| crystal | space group | functional | result |
|---|---|---|---|
| TeSO₄ | Cc | r²SCAN+rVV10 | density 4.29 g/cm³; energy relative to the most stable decomposition products 84 meV atom⁻¹; crystal binding energy relative to isolated atoms 3.91 eV/atom |
| MgBe₃₅C₃₆N₇₂ | I4̄2m | DFT-r2SCAN | density 2.15 g/cm³; energy relative to the most stable decomposition products 59 meV atom⁻¹; crystal binding energy relative to isolated atoms 5.77 eV/atom |
| Hf₄ON | P2₁/c | DFT-r2SCAN | G 117 GPa; Young's modulus 291 GPa |
| ordered NaI₀.₂Cl₀.₈ | R3̄m | DFT-HSE06 | calculated smallest direct gap 3.90 eV |
| BiMg2VO6 | Cmcm | DFT-HSE06 | calculated E_g 4.74 eV |
| Bi₂Sr₃Se₆ | R3̄m | r²SCAN+rVV10 | G 24 GPa; Young's modulus 60 GPa |
| Zn₃Co | P6₃/mmc | DFT-r2SCAN | energy gain of the most stable spin configuration, collinear or otherwise, over ferromagnetic alignment 68 meV per magnetic atom |
| Ni8Zn | I4/mmm | DFT-r2SCAN | G 96 GPa; Young's modulus 249 GPa |